r2SCAN gives Ti2ZrCN2 (#156) a cell volume per atom of 10.7 Å³/atom.